SiO2 on Si(001) (model 3), Si dangling bond (backed by three Si, a centre of the Pb family) with added S near the interface, 0.9 Å into the Si from interface 1
functional: r2SCAN
remark: one site in one model; shallow levels aren't counted; a lower structure may be missing; the passivant also bonds to other atoms; its rebonding leaves an atom further out short of a bond
stable defect charge at EF − EV = 0, with EV that of Si: 1 e
stable charge q with the Fermi energy at the bottom of the Si conduction band: 0.00 e